Calculated properties

GGA-PBEsol gives the aluminum nitride AlN (P6<sub>3</sub>mc) (WZ structure, constant hydrostatic P = 8 GPa, tension ∥ [2-1-10], other σ<sub>ij</sub> relaxed, σ and ε referenced to the hydrostatic state at P) (remark: not checked against measurements) an ideal tensile strength (first peak of the true stress) of 26.4 GPa and an engineering tensile strain at the peak stress of 12.5 %.
r²SCAN+rVV10 predicts that a C atom (in C4H10Ga; bonded to 2 H, C and Ga; one of 2 alike) of the adsorbed product of the step N-H* + GaEt3 → N-GaEt2* + C2H6 on Si<sub>3</sub>N<sub>4</sub>(0001) (β phase, NH<sub>2</sub>: 6.0 nm⁻², NH: 6.0 nm⁻²) (at a coverage of 0.67/nm²) (remark: the product may have lower forms) has a shortest bond length C-H of 1.08 Å, a longest bond length C-H of 1.10 Å, a bond length C-C of 1.53 Å, a bond length C-Ga of 1.99 Å and a height above the adsorbate-free surface's top heavy atom of 1.4 Å.
HSE06 on r²SCAN geometries gives an O atom (bonded to 1 In, 1 Ga and 1 Zn; 2.96 Å from the defect) at an O vacancy holding one H (charge +1; as H on metal; the missing O was bonded to 2 In, 1 Ga and 1 Zn; nearest metals Zn at 2.1 Å, Ga at 2.2 Å, In at 2.6 Å, In at 2.7 Å and Ga at 3.3 Å) in reduced-density amorphous InGaZnO<sub>4</sub> (ρ = 4.75 g cm⁻³) (remark: such values missed their lab check; a learned potential made the glass) a quadrupole coupling C_Q of ¹⁷O of 4.75 MHz.
HSE predicts that the Mn–vacancy complex (Mn<sub>Ga</sub>–V<sub>Ga</sub>) in gallium nitride GaN (spin state with total moment 3 μB for defect charge -2 and 4 μB for defect charge -3) (remark: such energies were too low in their lab check) has a vertical emission energy if radiative (electron capture at charge -2) of 0.18 eV, a vertical photoionization energy (electron release from charge -3) of 1.50 eV, a vertical emission energy if radiative (hole capture at charge -3) of 1.71 eV and a vertical photoionization energy (hole release from charge -2) of 3.03 eV.
optB88-vdW on rev-vdW-DF2 geometries gives an ordered monolayer of the phosphonic acid C6H7O3P (R-PO(OH)2 → RPO3* + H2, R = phenyl) on bare Ru(0001) surface (coverage 3.17 molecules nm⁻², 1 per surface cell) (remark: this kind of calculation missed its lab check; such changes were mostly too negative; noisy by about 0.05 eV) a change in work function on coating of -1.22 eV.
r²SCAN gives an In atom (bonded to 6 O; 3.69 Å from the defect) at interstitial H (charge -1; as H on metal; nearest metals In at 1.8 Å, In at 1.9 Å, In at 3.2 Å, In at 3.3 Å and In at 3.4 Å) in glassy In<sub>2</sub>O<sub>3</sub> (remark: not checked against measurements; a learned potential made the glass; usually not the lowest form at this charge; includes a lasting rearrangement of the glass; without the cell's charged background, about 0.2 eV higher per unit of positive charge; with the core hole its sign may differ) an initial-state In 1s binding-energy shift (relative to its element's mean in the defect-free film) of 0.10 eV and an initial-state In 1s binding-energy shift (relative to the same atom without the defect) of 0.13 eV.
HSE06-D3//r²SCAN+rVV10 gives adsorbed HCl on Ge(111):H with every surface Ge site bearing one H (coverage 0.80 × 10¹⁴ cm⁻², molecular state) (remark: not checked against measurements) an adsorption energy (negative if bound) of -0.18 eV.
r²SCAN + defect scattering theory gives antisite Al on the Os sublattice (Al<sub>Os</sub>) in intermetallic Os<sub>2</sub>Al<sub>3</sub> (I4/mmm) (remark: not checked against measurements; spin-orbit coupling would change it) a residual resistivity in the dilute limit (averaged over directions) of 54.2 μΩ cm per at.%, a residual resistivity in the dilute limit (along a) of 28.7 μΩ cm per at.% and a residual resistivity in the dilute limit (along c) of 105 μΩ cm per at.%.
r²SCAN+rVV10 + spin-orbit coupling predicts that a free-standing 2H-MoS<sub>2</sub> monolayer with one Mo atom replaced by vanadium and one H atom adsorbed beside it (remark: such values missed their lab check) has a transition level above valence band (+1/0) of -0.30 eV, a transition level below conduction band (+1/0) of 2.03 eV, a transition level relative to the vacuum level (+1/0) of -6.42 eV, a transition level above valence band (0/-1) of 2.02 eV, a transition level below conduction band (0/-1) of -0.29 eV and a transition level relative to the vacuum level (0/-1) of -4.11 eV.
r²SCAN gives an O atom (bonded to 3 Ga; 3.43 Å from the defect) at an O vacancy (charge 0; the missing O was bonded to 2 Ga; nearest metals Ga at 1.3 Å, Ga at 1.6 Å, Ga at 3.0 Å, Ga at 3.5 Å and Ga at 3.7 Å) in glassy Ga<sub>2</sub>O<sub>3</sub> (remark: such values missed their lab check; a learned potential made the glass; includes a lasting rearrangement of the glass; the sign means little, as η is near 1) a quadrupole coupling C_Q of ¹⁷O of -4.55 MHz and a field-gradient asymmetry η of 0.98.
r²SCAN on HSE06 geometries predicts that interstitial B in BN (F-43m) (charge 0, spin 1/2, about C2v symmetry, nucleus: B with 4 N at 1.43 to 1.60 Å, 1.43 Å from the atom with the most spin, mean of 2 alike) has a quadrupole coupling eQVzz/h of ¹¹B of 0.73 MHz and a net spin on the atom (in its Voronoi cell) of -0.006 electrons.
LAK on r²SCAN geometries predicts that an H atom (neighbours Zn at 1.64 Å (which has 3 O), Zn at 1.78 Å (3 O), Zn at 1.95 Å (3 O); nearest O at 2.68 and 2.78 Å) at interstitial H (charge -1; as H on metal; nearest metals Zn at 1.6 Å, Zn at 1.8 Å, Zn at 1.9 Å, Zn at 3.3 Å and Zn at 3.4 Å) in non-crystalline Ga-Zn oxide of metal composition Ga:Zn = 1:5 (remark: such values missed their lab check, which had only other elements; a learned potential made the glass; usually not the lowest form at this charge) has a quadrupole coupling C_Q of ²H of 0.060 MHz and a field-gradient asymmetry η of 0.44.
PBEsol ΔSCF on r²SCAN+rVV10 geometries predicts that a Br atom (bonded to 3 Mo of the surface; one of 2 alike) of reacted Br2 (split into 2 × Br (on Mo)) on clean Mo(110) surface (at a coverage of 0.89/nm²) (remark: not checked against measurements; other products may be lower) has a core-level Br 3d5/2 binding-energy shift (relative to Br bonded to Br in gaseous Br2, after adding the adsorbate-free surface's work function) of -3.03 eV.
HSE predicts that interstitial Ni (Ni<sub>i</sub>) in gallium aluminum nitride GaAl<sub>7</sub>N<sub>8</sub> (Cm) (ordered alloy) (remark: a lower state may be missing; a further charge may be stable; this method missed its lab check) has a highest stable charge of 2 e.
HSE06-D3(BJ)//r²SCAN+rVV10 gives the etch step (*Si)2(*SiH)SiH + HCl(g) → (*Si)2(*SiH)SiCl + H2(g) (HCl replacing H) on Si(100)-(2×1):H with one H on each dimer atom (lateral cell area of 1.18 nm²) (remark: r2SCAN+rVV10 missed its lab check on barriers) an activation barrier (from the adsorbed state) of 1.27 eV, a transition-state energy (relative to the separated reactants) of 1.05 eV, a reverse barrier (from the adsorbed products) of 1.93 eV and an overall barrier (largest rise from any state to a later one, desorption included) of 1.27 eV.
transition-state theory on r²SCAN+rVV10 predicts that the reaction Si-O + HF → Si-F + H-O of one molecule with one Si-O bond in porous OSG (SiCOH) network of composition Si<sub>27</sub>C<sub>18</sub>O<sub>45</sub>H<sub>54</sub> with three Si atoms for every two methyl groups (single site chosen for a low-energy transition state: bond length 1.62 Å, Si under attack with 3 O and 1 C neighbors, departing O with 2 Si neighbors and a bond angle of 136°) (remark: not checked against measurements; the glass is a bond-switching model; may be several orders of magnitude too high; the highest of 2 saddles; no tunnelling or back reaction) has a log10 of the rate constant in s⁻¹ (once the molecule is beside the bond, 25 °C) of -5.9 and a log10 of the rate per bond in s⁻¹ (in equilibrium with the gas at 1 bar, 25 °C) of -5.9.